Calculated properties

r2SCAN run on HfTi2Nb6Mo (R-3m), (11-23) surface finished: E_surf = 2.20 J/m^2
r2SCAN run on tetragonal HgZnSi2P4(103) (I-4, #82) (remark: may be polar) finished: E_surf = 0.92 J/m^2
r2SCAN run on orthorhombic Zr9S(131) (Fddd, #70) finished: E_surf = 1.56 J/m^2
r2SCAN+rVV10 run on hexagonal WSe2(11-28) (P-6m2, #187) finished: E_surf = 1.08 J/m^2
r2SCAN run on rhombohedral La3Cu3BiAs3(21-31) (R3c, #161) finished: E_surf = 0.91 J/m^2
PBEsol run on cubic Os2TiAl(210) (Fm-3m, #225) finished: E_surf = 3.07 J/m^2
r2SCAN run on hcp Ag (P63/mmc), (10-10) surface finished: E_surf = 0.95 J/m^2; vs observed: Ag (Fm-3m): mean surface energy = 1.14 J/m² (crystal-vapour)
r2SCAN run on rhombohedral Cr3Re2C4(0001) (R3m, #160), treated as non-magnetic finished: E_surf = 3.14 J/m^2